Calculated properties

Compound, Symmetry, Case, Functional, Remark, Result
aqueous cleavage of the Si-O bond of Si-OH at a bridgehead of the cage Si(OSiH2O)3SiH (a cluster model of SiO2) by water, -, "+3 explicit H2O, pure H2O, associative", ωB97M-V/SMD//B3LYP-D4, this method missed its lab check, electronic energy of adduct INT3 minus the sum of the electronic energies of the isolated reactants -12.8 kJ mol⁻¹; electronic energy of TS4 (Si–O bond cleavage) relative to the separated reactants -7.6 kJ mol⁻¹; Eel(product complex) − Eel(separated reactants) -35.6 kJ mol⁻¹
"HfSe2(1L)/In2Te3(1L) stack (polar In2Te3, α-In2Se3 prototype)", -, "HfSe2 (2×2) rotated 30° on the six-coordinate face of the polar monolayer (√3×√3), the latter strained to match and polarized away from the interface", rev-vdW-DF2, not checked against measurements, valence band edge referenced to the upper vacuum level -5.680 eV; CB edge position vs. top vacuum level -5.201 eV
(111)-oriented copper with 9.1 × 10¹⁴ oxygen atoms/cm² added to its bare surface, -, "recoil ejection of CuO from the surface, single trajectory, E_recoil = 11.09 eV, whole-group kick of CuO (shared ligands counted) outward along the normal, 6 Cu-Cu + 1 Cu-O + 2 O-Cu anchoring bonds, Cu depth 0.75 Å below the highest atom, 0.66 nm² cell at 0 K", r2SCAN molecular dynamics, "may be off, as the trajectory didn't conserve energy well", potential energy gained by the system at time 106.34 fs 8.20 eV; potential energy gained by the system at time 128.87 fs 8.48 eV
"bare Si0.5Ge0.5(100), with buckled dimers (p(2×2))", -, "surface Si atom (bonded to Si and 2 Ge, and to F of the adsorbate; 0.5 Å below the adsorbate-free surface's top heavy atom; one of 2 alike) beside reacted WF6 (split into F5W (on Ge and Si) and F (on Si)), coverage 0.82 per nm²", r2SCAN+rVV10, one random arrangement of the alloy; other products may be lower, Si-Si bond distance 2.36 Å; d_min(Si–Ge) 2.41 Å; maximum Si–Ge bond length 2.46 Å; interatomic distance of the Si-F bond (substrate to adsorbate) 1.61 Å
amorphous In2O3, -, "O atom (bonded to 4 In at 2.13 to 2.21 Å), defect-free, quenched sample 7", LAK on r2SCAN geometries, such values missed their lab check; a learned potential made the glass, C_Q(¹⁷O) -1.22 MHz
cubic ordered In0.25Al0.75As, P-43m, "substitutional molybdenum impurity at the indium site (Mo_In), alloy with an ordered atomic arrangement", HSE06, less sure for a partly filled d or f shell, (0/+) donor level above the valence band 1.04 eV; (0/+) donor level below the conduction band 1.12 eV
bare GaN(10-10), -, "surface Ga atom (bonded to 3 N, and to O of the adsorbate; level with the adsorbate-free surface's top heavy atom) beside intact adsorbed acetylacetone (enol), coverage 1.01 per nm²", PBEsol ΔSCF on r2SCAN+rVV10 geometries, "its lab check passed, but had no case like this; at best metastable, as a reacted form is lower", ΔBE(Ga 2p3/2) vs. the substrate peak 0.27 eV
"bare CoSi2(111), ending in a Si-Co-Si trilayer", -, "ordered monolayer of the amine C12H27N (R-NH2 → RNH2*, R = dodecyl)", rev-vdW-DF2, "not checked against measurements; a small difference, which magnifies errors; at one density or more, not every molecule is bonded to the surface", grafting energy per additional molecule between grafting densities of 3.28 and 4.10 nm⁻² (negative = favourable) -1.3 eV; grafting energy per additional molecule between grafting densities of 4.10 and 5.47 nm⁻² (negative = favourable) 1.0 eV
Hf2Si2O5N2 glass, -, "reaction Si-O + HCl → Si-Cl + H-O of one molecule with one Si-O bond, one typical bond, r = 1.67 Å, θ(Si–O–Si) = 129°, nearest neighbors of attacked Si: 2 O and 2 N, of leaving O: 2 Si", rev-vdW-DF2 on r2SCAN+rVV10 geometries, not checked against measurements; a learned potential made the glass; other bonds change too; the search is unsure in glasses with a metal, pre-reaction complex (PRC) formation energy from the free gas molecule and the empty glass host 1.54 eV
oxygen-vacancy–sulfur complex near the interface of o-Hf0.5Zr0.5O2(100) grown on a-SiO2, -, "0.7 Å from interface 1, on the orthorhombic Hf0.5Zr0.5O2 side", HSE06, one site in one model; this method missed its lab check, "isotropic S-33 hyperfine coupling constant of the atom with the largest spin density, charge state +3 58.1 MHz"
zinc-blende GaAs, F-43m, "Ga on As's site next to S on As's site, charge +1, spin 1, about Cs symmetry, nucleus: S with 4 Ga at 2.44 to 2.50 Å, part of the defect, 4.03 Å from the atom with the most spin", HSE06, the ground state is unsure, ³³S nuclear quadrupole coupling constant 3.36 MHz; quadrupole asymmetry parameter 0.35; Voronoi atomic spin population ρ 0.002 electrons; spin-up minus spin-down p occupation in the atom's PAW sphere 0.003 electrons
cubic RuTi, Pm-3m, "vacancy-mediated calcium diffusion, begun from Ca on an Ru site and an Ru vacancy, lowest pair configuration with Ca relocated to an Ti site", r2SCAN, a structure wasn't relaxed in its final electronic state, Bader charge of Ca in the lowest-energy configuration 1.14 e; μ(Ca) in the lowest-energy state 0.03 μ_B; ground-state relaxation volume 8.0 Å3; d_min(Ca-Ru) in the lowest-energy configuration 2.71 Å; d_min(Ca-Ti) in the lowest-energy configuration 2.92 Å
reaction Ru(Me-amd)2(CO)2(g) + HCHO(g) → Ru(s) + 2 C2H2(g) + 4 HCN(g) + 3 CO(g) + 6 H2(g), -, "Me-amd: N,N'-dimethylacetamidinate", ωB97M-V with measured sublimation enthalpies, this method missed its lab check, ΔrH(298 K) 10.93 eV
"the sublimation Ga2(C5H9O2)2(C4H9)4(s) → Ga2(C5H9O2)2(C4H9)4(g) (C5H9O2 has SMILES [O-]CC1CCCO1, C4H9 has SMILES [CH2-]C(C)C)", -, "molecular crystal, space group P-1, 1 formula unit per primitive cell, hypothetical packing copied from the Al analogue", r2SCAN-D4//rev-vdW-DF2, the same calculation in rev-vdW-DF2 missed its lab check on differences between like compounds, "ΔE_sub (static, no vibrations) 150.5 kJ mol⁻¹; molar sublimation enthalpy Δ_subH_m(298 K) 147.9 kJ mol⁻¹; D4 London dispersion contribution to the sublimation energy (no vibrations) 104.5 kJ mol⁻¹"
α-cristobalite SiO2(101) with 4.9 single silanols per nm², -, "O atom (in C4H10AlO3; bonded to 2 O) of the adsorbed product of the step O-AlEt2* + O3 → O-AlEt(OOOEt)* (earlier: AlEt3 monomer binds at O-H and loses Et as C2H6), coverage 0.61 per nm²", PBEsol ΔSCF on r2SCAN+rVV10 geometries, "its lab check passed, but had no case like this; the product may have lower forms; less sure, as electrons probably drifted into a level that the hole pulls down", BE(O 1s) relative to E_vac of the surface prior to adsorption (single-line experimental calibration) 539.95 eV; ΔBE(O 1s) vs. the substrate peak 2.01 eV
wurtzite ZnO with S on 8.33% of the anion sites, -, "stress-free, Zn48O44S4 cell, uniform polarization reversal through the layered hexagonal structure", r2SCAN+rVV10, this method missed its lab check; real films switch at far lower fields, "intrinsic coercive field for forward switching, from the steepest slope of the energy path 22.2 MV/cm; Ec,int from the path's maximum slope, backward direction 22.2 MV/cm"
gas-phase abstraction channel Co(tmeda)Cl2 + NH2 → Co(CH3N(CH3)CH2CHN(CH3)CH3)Cl2 + NH3, -, tmeda: tetramethylethylenediamine, ωB97M-V//ωB97X-D3(BJ), this method missed its lab check on activation energies; spin-contaminated, "enthalpy of activation at 298 K (triplet pathway, from separated reactants) 2.8 kJ mol⁻¹"
amorphous In-Zn oxide (In:Zn = 1:1), -, "O atom (bonded to 1 In and 3 Zn; 3.87 Å from the defect) at interstitial H (charge +1; as a hydroxyl; nearest metals Zn at 2.3 Å, Zn at 2.3 Å, Zn at 2.6 Å, Zn at 2.9 Å and In at 3.0 Å)", LAK on r2SCAN geometries, such values missed their lab check; a learned potential made the glass, C_Q(¹⁷O) -2.50 MHz
rock salt MgO, -, "substitutional cobalt impurity at the magnesium site (Co_Mg), total magnetic moment 2 μB for q = +1 and 3 μB for q = 0, metastable configuration at q = +1", DD-r2SCAN, a lower electronic state was found; such values missed their lab check, "lattice relaxation energy in charge state +1, starting from the relaxed structure of charge state 0 1.40 eV; electron–phonon coupling strength (Huang–Rhys factor) in charge state +1, from the geometry of charge state 0 20; effective mode energy in charge state +1, one-dimensional +1/0 configuration coordinate 62 meV; lattice relaxation energy in charge state 0, starting from the relaxed structure of charge state +1 1.64 eV; electron–phonon coupling strength (Huang–Rhys factor) in charge state 0, from the geometry of charge state +1 24; effective mode energy in charge state 0, one-dimensional +1/0 configuration coordinate 65 meV"
monoclinic HfO2, P21/c, "La on Hf's site next to Sn on Hf's site, charge 0, spin 1/2, about C1 symmetry", DD-PBE0 on HSE06 geometries, -, sum of Hf atomic spin populations -0.02 electrons; sum of La atomic spin populations 0.01 electrons; sum of O atomic spin populations 1.01 electrons; sum of Sn atomic spin populations -0.01 electrons
"HfO2:Gd (Pca2₁, 12.5% cation-site substitution, 3.12% of O sites vacant for charge balance)", -, "epitaxial constraint: polar phase (001), biaxial strain 0%, orientation of lowest energy for this phase, 1 SQS, Hf28Gd4O62", r2SCAN+rVV10, -, average Bader charge of Gd 2.21 e; average Bader charge of Hf 2.72 e; average Bader charge of O -1.37 e
N on O's site in amorphous In-Ga-Zn oxide (In:Ga:Zn = 2:3:1), -, mean over sites, r2SCAN, "a learned potential made the glass; not checked against measurements, and a related check on crystals missed; a single hole may be bound too weakly", effective U of the defect -0.08 eV
BiF5 in solid form, -, "chain structure, space group I4/m, 1 formula unit per primitive cell", PBE0-D4//rev-vdW-DF2, "the same calculation in rev-vdW-DF2 missed its lab check on differences between like compounds; melting and decomposition are ignored; the crystal's bond lengths may be wrong, to judge by measurements", log10(p_vap/Pa) at 0 °C -4.6; log10(p_vap/Pa) at 25 °C -2.9; log10(p_vap/Pa) at 50 °C -1.5; log10(p_vap/Pa) at 100 °C 0.8; T_subl at p_sat = 1 Torr 412 K
Ti–O bond cleavage by H3PO4 in the titanium silicate cluster model Ti(OSiH3)2(OH)-OSiH3 in aqueous solution, -, "1 M etchant, 3 more waters treated explicitly, bond from the metal to the incoming group forms first", LC-ωPBE-D3(BJ)/SMD//B3LYP-D4, "this method missed its lab check; the change with temperature is unreliable; rough, as its top isn't a saddle; the metal has fewer neighbors than in many solids, so may react far more easily than its film; the metal may hold too few waters; ωB97M-V's barriers on metals are below measured ones; forms with a further bridge, which can be much lower, were left out", common logarithm of the transition-state theory (TST) rate per bond per second in 1 molar etchant at 80 °C 6.4; common logarithm of the transition-state theory (TST) rate per bond per second in 1 molar etchant at 160 °C 5.9
amorphous TiSi with one added Zr atom, -, "initially placed in the largest voids and relaxed, averaged over sites", RPBE on r2SCAN geometries, the same calculation in r2SCAN missed its lab check; a learned potential made the glass; single hops understate the barrier to diffusion, "Em of the easiest single hop 2.32 eV; E_sol at the saddle point of the easiest hop, referenced to bulk Zr 1.83 eV"
"fluorinated anatase TiO2(101), with 5.2 terminal F and 5.2 bridging F per nm², after adsorbing 5.2 HF per nm²", -, "reaction HF(g) → HF(surface, split or whole), 1.16 nm² cell", HSE06//r2SCAN+rVV10, "not checked against measurements; a rebuilt layer, which a real surface needn't reach", mean differential reaction energy over the range from zero to this coverage -0.65 eV; average ΔE of reaction over the coverage range from 3.4 per nm² to the present coverage -0.69 eV
"bare, unpassivated (0001) surface of the α polymorph of Al2O3", -, "Ti atom (bonded to 4 Br, and to 3 O of the surface) of intact adsorbed TiBr4, θ = 0.73 nm⁻²", r2SCAN ΔSCF on r2SCAN+rVV10 geometries, "its lab check passed, but had no case like this; partly dissociated, with a bond stretched by over 18%; its calibration, in a metal, may not carry over; less sure, as electrons probably drifted into a level that the hole pulls down; less sure for a transition metal in a compound", BE(Ti 2p3/2) relative to E_vac of the surface prior to adsorption (single-line experimental calibration) 463.10 eV
"antipolar orthorhombic (Pbca) ZrO2 doped with 12.5 cat.% Y, charge-compensated by oxygen vacancies on 3.12% of the O sites", -, "epitaxial constraint: polar phase (001), biaxial strain 0%, orientation of lowest energy for this phase, 1 SQS, Zr28Y4O62", r2SCAN, not checked against measurements; a more distorted form of the stress-free polar phase is lower, ΔE relative to the polar Pca2_1 film -14.0 meV per formula unit
bare Ta(110), -, "ordered monolayer of the sulfonic acid C10H5F17O3S (R-SO3H → RSO3* + ½ H2, R = 1H,1H,2H,2H-perfluorodecyl), 3.72 molecules per nm², 2 per cell", rev-vdW-DF2, not checked against measurements, monolayer formation energy per molecule from the uncoated substrate and the vapor (negative values favorable) -3.14 eV; energy change per unit area on reaction of the gas with the uncoated surface (negative if energy is released) -11.7 eV/nm²; Φ_bare 5.06 eV
"(2×2)-O/Ir(111), 0.25 ML in fcc hollow sites", -, "band of the bend of CH bonded to two C and Ru (mixed with the skeletal bend at CH bonded to two C and Ru; the 6th highest in wavenumber of 7 such; 11 modes per cell) at the reacting site after the step RuCp2 → C10H9Ru* + H* (RuCp2 dissociates at a C-H bond of a ring), computational cell 1.0 nm² in area", r2SCAN+rVV10, such values missed their lab check in r2SCAN+rVV10; the product may have lower forms, intensity-weighted band centre (harmonic) 856 1/cm; harmonic wavenumber after deuteration (H → D) 690 1/cm
gaseous GeH3F, -, name: fluorogermane, binary-encounter-Bethe (BEB) theory on G0W0 levels//ωB97X-D3(BJ), not checked against measurements, Maxwellian electron-impact ionization rate coefficient at Te = 2 eV 4.6e-17 m³/s; Maxwellian electron-impact ionization rate coefficient at Te = 3 eV 5.7e-16 m³/s; Maxwellian electron-impact ionization rate coefficient at Te = 5 eV 5e-15 m³/s; Maxwellian electron-impact ionization rate coefficient at Te = 10 eV 3.1e-14 m³/s
amorphous In-Zn oxide (In:Zn = 1:5), -, "Zn atom (neighbours O at 1.94, 1.95 and 1.99 Å; H at 1.63 Å; nearest metal Zn at 3.00 Å; 1.64 Å from the defect) at an O vacancy holding two H (charge 0; as two H on metals; the missing O was bonded to 4 Zn; nearest metals Zn at 1.9 Å, Zn at 1.9 Å, Zn at 2.3 Å, Zn at 2.4 Å and Zn at 3.1 Å)", LAK ΔSCF on r2SCAN geometries, not checked against measurements; a learned potential made the glass, XPS chemical shift ΔEb of the Zn 2p level relative to its mean in the defect-free film -0.25 eV